Computed values

According to DFT-r2SCAN, a pair made of a F interstitial and a H interstitial in hexagonal GaN (total magnetic moment 1 μB for q = +1 and 0 μB for q = 0, metastable configuration at q = 0) (remark: the same atoms are lower as another defect; one charge would lose its carrier to a band) has a generalized coordinate change ΔQ, charge states +1/0 of 5.20 amu^½ Å and a maximum displacement of any atom between the q = +1 and q = 0 geometries of 0.56 Å.

At the r2SCAN on HSE06 geometries level, a pair made of a N substitutional on O and the Y vacancy in C-type Y$_2$O$_3$ (charge +1, spin 1/2, on the Y site with 6 O at a mean 2.28 Å, about C1 symmetry, nucleus: Y with 6 O at 2.16 to 2.80 Å, 3.72 Å from the atom with the most spin) (remark: the isotropic part lacks core polarization) shows a ⁸⁹Y isotropic hyperfine coupling constant of -1.10 MHz and a ⁸⁹Y uniaxial hyperfine constant (A∥ − a$_{iso}$)/2 of -0.26 MHz.

At the DFT-HSE06 level, Sn on Si's site next to interstitial H in α-quartz SiO2 (P3221) (net spin 0 μB at charge +1 and 1 μB at charge 0) (remark: such values missed their lab check) shows a luminescence band width at 0 K for capture of a hole by the defect with charge 0 of 0.58 eV.

At the DFT-HSE06 level, an As vacancy near the interface of pseudomorphic In0.5Al0.5As on In0.5Ga0.5As(001) (6.6 Å into the In0.5Ga0.5As from interface 1, at a site bonded to 2 Ga + 2 In) (remark: one site in one model; one charge is only metastable; this method missed its lab check) shows a thermodynamic charge transition level ε(+2/+1) referenced to the In$_{0.5}$Al$_{0.5}$As valence band maximum of -0.35 eV, an E$_C$ − E$_t$ (+2/+1, In$_{0.5}$Al$_{0.5}$As) of 1.69 eV, a thermodynamic charge transition level ε(+1/0) referenced to the In$_{0.5}$Ga$_{0.5}$As valence band maximum of 0.77 eV, an E$_C$ − E$_t$ (+1/0, In$_{0.5}$Ga$_{0.5}$As) of -0.26 eV, a thermodynamic charge transition level ε(+1/0) referenced to the In$_{0.5}$Al$_{0.5}$As valence band maximum of 1 eV and an E$_C$ − E$_t$ (+1/0, In$_{0.5}$Al$_{0.5}$As) of 0.34 eV.

At the r2SCAN ΔSCF on r2SCAN+rVV10 geometries level, an S atom (in Cl2S, which has no bond to the surface; bonded to 2 Cl) of reacted SOCl2 (split into Cl2S (with no bond to the surface) and O (on Si)) on OH- and H-passivated Si(100)-2×1 (one of each per dimer, OH lining one side of the row and H the other) (surface coverage 0.85 nm⁻²) (remark: not checked against measurements; the surface is metastable, as it has a lower form; other products may be lower) shows an initial-state part of the S 2p3/2 BE shift, referenced to S bonded to O and 2 Cl in gaseous SOCl$_2$ of -2.76 eV.

At the HSE06 on r2SCAN geometries level, a Ga atom (bonded to 5 O; to 4 O without the defect; 2.60 Å from the defect) at interstitial H (charge +1; as a hydroxyl; nearest metals Ga at 2.5 Å, In at 2.6 Å, Ga at 2.6 Å, In at 2.7 Å and In at 2.9 Å) in amorphous ternary oxide containing indium and gallium in a mole ratio of 1 to 2 (remark: such values missed their lab check; a learned potential made the glass) shows a ⁷¹Ga quadrupole coupling constant (C_Q) of 18.2 MHz.

At the harmonic transition-state theory on r2SCAN+rVV10//rev-vdW-DF2 level, the reaction Co(acac)3* → Co(acac)2* + acac* on Co/Si-terminated CoSi(100) precovered with 14.1 Si per nm² (1.56 nm² cell, acac: acetylacetonate) (remark: the same calculation in rev-vdW-DF2 missed its lab check on clean surfaces' barriers; the surface itself rearranges; the energy of spin polarization is rev-vdW-DF2's; the slab's lower magnetic state isn't used; may be too fast, as any rise to the separated fragments isn't counted) shows a log10 k$_f$(200 °C) in s⁻¹ of 10.4, a log10 k$_f$(300 °C) in s⁻¹ of 11.3 and a log10 k$_f$(400 °C) in s⁻¹ of 12.0.

According to rev-vdW-DF2, the reaction NiCl2(g) + SiH4(g) → Ni(s) + SiCl2(g) + 2 H2(g) (remark: this method missed its lab check, putting depositions too far uphill) has a ΔE$_{rxn}$ (electronic) of -1.63 eV, a Gibbs free energy change at 200 °C for gaseous reactants and products each at 1 bar of -2.17 eV, a Gibbs free energy change at 300 °C for gaseous reactants and products each at 1 bar of -2.26 eV and a Gibbs free energy change at 400 °C for gaseous reactants and products each at 1 bar of -2.36 eV.

At the RPBE//r2SCAN+rVV10 level, the etch step (*Ge)SiCl3 + Cl(g) → *Ge• + SiCl4(g) (Cl• breaking the last Si-Ge back bond, from the Si side; once the site has reacted with 2 Cl2) on Si0.5Ge0.5(100)-(2×1), with one Cl on each dimer atom (at a site where one Si atom starts bonded to Cl at 2.07, Cl at 2.07, Cl at 2.09, Cl at 2.68, Ge at 2.55 Å, 1.22 nm² cell) (remark: not checked against measurements; includes the strain of a crowded layer; one random arrangement of the alloy; other bonds change too; without the halogen atom's spin-orbit coupling) shows a reaction energy from the separated reactants to the separated products of -5.86 eV and a reaction energy with products still adsorbed, relative to the separated reactants of -5.67 eV.

At the DFT-HSE06 level, a Hf atom (bonded to 6 O at 1.98 to 2.44 Å; 2.5 Å from the defect's centre; 1.3 Å into the amorphous HfO2 from the SiO2/HfO2 interface nearest the channel's upper face) at an O vacancy (charge 0; 0.1 Å into the amorphous HfO2 from the SiO2/HfO2 interface nearest the channel's upper face) in a stack of Si(001)/SiO$_2$/HfO$_2$ stack (remark: one small model of the interface; includes a wider rearrangement of the stack; atoms move off their sites) shows a ground-state Hf partial charge from intrinsic atomic orbitals of 1.59 e.

According to binary-encounter-Bethe (BEB) theory on G0W0 levels//ωB97X-D3(BJ), gaseous AsFBr2 (name: dibromofluoroarsine) (remark: this method missed its lab check) has a maximum of the total ionization cross section σ$_{ion}$(E) for electron collisions of 12.7 Å².

At the HSE06//r2SCAN+rVV10 level, the reaction H(g) → H(surface) on initially bare β-Si3N4(10-10), after adsorbing 4.5 H per nm² (1.32 nm² cell) (remark: not checked against measurements; a rebuilt layer, which a real surface needn't reach) shows a mean ΔE$_{rxn}$ from zero up to this coverage of -3.99 eV.

At the r2SCAN+rVV10 level, one Ne atom in amorphous phase of HfAl$_2$O$_5$ (site of lowest insertion energy in one supercell, nearest atom of the unperturbed glass 2.37 Å from its center, tightest contact Ne–O 2.45 Å) (remark: not checked against measurements; a learned potential made the glass) shows a solution energy (relative to the free gas, negative if bound) of 0.48 eV and an E$_{sol}$(with ZPE) − E$_{sol}$(without ZPE) of 0.04 eV.

At the HISS level, a Mg substitutional on In in bixbyite In$_2$O$_3$ (#206) (at the In site with 6 O neighbors (average distance 2.19 Å), spin moment 1 μB in the 0 charge state and 0 μB in the -1 charge state, with the -1 charge state in a metastable structure) (remark: the same atoms are lower as another defect; this method missed its lab check) shows a charge-state transition level (0/−) referenced to the VBM of 1.26 eV and a charge-state transition level (0/−) under the CBM of 2.29 eV.

At the HSE06-D3(BJ)//r2SCAN+rVV10 level, the reaction Ga* + F* + NH3(g) → Ga(NH2)* + HF(g) at a top Ga atom (originally bonded to 3 F and 2 O) on β-Ga$_2$O$_3$(010) slab with a fluorinated surface holding 11.6 F per nm² (surface area of 1.37 nm² per cell) (remark: not checked against measurements; the surface is metastable, as it has a lower form) shows a ligand-uptake reaction energy of -0.59 eV.

According to HISS, H interstitial near the amorphous HfO$_2$/amorphous SiO$_2$ interface (host a-HfO$_2$, depth from interface 1: 1.8 Å, bonded neighbors: 1 O at q = +1, 2 Hf at q = -1) (remark: one site in one model; a metastable level in HSE06; the H stays a proton, with its electrons on the stack's own atoms; not converged with the cell's size; its depth differs with its charge; the same calculation in HSE06 missed its lab check) has a thermodynamic transition level ε(+1/0) relative to the valence band maximum of amorphous HfO$_2$ of 5.56 eV.